Calculated properties

Within r²SCAN+D3(BJ), PtTa2Te6 (space group C2/m) is found to have a mean distance from the Ta site to its 8 nearest neighbours of 2.881 Å.